According to TASK, H_i in the interfacial region of HfO2 on Ge(001) (interface 2 (lower (001) face of Ge, against HfO2), 2.3 Å into the Ge, coordinated by 2 Ge in charge state +1 and by 1 Ge in charge state -1) (remark: one site in one model; one charge is only metastable; its depth differs with its charge; the same calculation in HSE06 missed its lab check) has a transition level above valence band of Ge (+1/-1) of -0.57 eV and a transition level above valence band of Ge (0/-1) of -1.49 eV. According to HISS, interstitial H near the interface of pseudomorphic Ge on Si(001) (0.0 Å into the Si from interface 1, bonded to 1 Ge + 1 Si at charge +1, bonded to 1 Si at charge -1) (remark: one site in one model; the same calculation in HSE06 missed its lab check) has a transition level above valence band of Ge (+1/-1) of 0.10 eV. According to HISS, the oxygen vacancy with added fluorine near the interface between Al2O3 and (001) germanium (a-Al2O3 region, 0.4 Å from interface 1 (top face of Ge(001) facing Al2O3)) (remark: one site in one model; a metastable level in HSE06; includes a wider rearrangement of the stack; its depth differs with its charge; the same calculation in HSE06 missed its lab check) has a transition level above valence band of Ge (0/-1) of 0.64 eV. At the HISS level, interstitial H near the interface of GeO2 on Ge(110) (1.3 Å into the amorphous GeO2 from interface 2, bonded to 1 O at charge +1, bonded to 1 O at charge -1) (remark: one site in one model; one charge is only metastable; its rebonding leaves an atom further out short of a bond; the H stays a proton, with its electrons on the stack's own atoms; the same calculation in HSE06 missed its lab check) shows a transition level above valence band of Ge (+1/0) of 1.16 eV.